Simulation summary

Within optB88-vdW//rev-vdW-DF2, NH3* → NH2* + H* on Cp-precovered Ir(211) (1.6 Cp/nm²) (in-plane cell area 1.82 nm²) (remark: not checked against measurements) is found to have a ΔE_rxn (species adsorbed separately) of -0.64 eV.